Calculated properties

compound & case & theory & remark & result \\
\hline
Mo(110) surface covered by half a monolayer of oxygen on triply coordinated sites in a (2×1) pattern & butanethiol adsorbed, 1.12 nm² periodic slab model & transition-state theory on rev-vdW-DF2//r2SCAN+rVV10 & not checked against measurements & activation energy of non-dissociative desorption at 250 °C (Arrhenius) 1.20 eV; log10 of the molecular desorption rate constant in s⁻¹ at 150 °C 3.5; log10 of the molecular desorption rate constant in s⁻¹ at 250 °C 6.3; log10 of the molecular desorption rate constant in s⁻¹ at 350 °C 8.1; log10 of the molecular desorption rate constant in s⁻¹ at 450 °C 9.4 \\
bare ruthenium(0001) & (2,4-dimethylpentadienyl)(ethylcyclopentadienyl)ruthenium adsorbed on a full inhibitor layer of trimethoxy(propyl)silane (bound by Si(nPr)(OMe)3 → SiC6H15O3* + ½ H2; 1.9 per nm²), less one molecule per cell,, 1.57 nm² periodic slab model & transition-state theory on optB88-vdW//r2SCAN+rVV10 & not checked against measurements; with estimated vibrations & activation energy of non-dissociative desorption at 250 °C (Arrhenius) 1.32 eV; log10 of the molecular desorption rate constant in s⁻¹ at 150 °C 2.3; log10 of the molecular desorption rate constant in s⁻¹ at 250 °C 5.3; log10 of the molecular desorption rate constant in s⁻¹ at 350 °C 7.3 \\